HSE06 gives orthorhombic Cd5Se2STe2 (space group Imm2, No. 44) a mixing energy relative to Cd5S3Te2 and Cd5Se3Te2 in the Imm2 structure of 1.900 meV per atom.